PBEsol gives trigonal AuInSe2 (P3m1) (remark: without LO-TO splitting) a highest Γ-point phonon frequency of 198 cm^-1.
PET-OMAD-S (machine-learned potential) gives rhombohedral Au2In3Sn (R3m) (remark: without LO-TO splitting) a highest Γ-point phonon frequency of 131 cm^-1.
PBE predicts that trigonal CdZn3S2Se2 (P3m1) (constrained to the MgZn3S2Se2 lattice) (remark: without LO-TO splitting) has a highest Γ-point phonon frequency of 316 cm^-1.
PBEsol gives B4As3Sb (Cm) (-3% biaxial strain in the (001) plane, other dimensions held) (remark: without LO-TO splitting) a highest Γ-point phonon frequency of 755 cm^-1.